Within HSE06 hybrid DFT, an Al-for-Sn substitution in cassiterite (tin(IV) oxide) (charge +1, spin 1, about C1 symmetry, nucleus: Sn with 6 O at 2.06 to 2.08 Å, 4.67 Å from the atom with the most spin) (remark: the isotropic part lacks core polarization) is found to have an a_iso(¹¹⁹Sn) of 11.7 MHz and an anisotropic part (A∥ − a)/2 of the ¹¹⁹Sn hyperfine interaction of -0.65 MHz.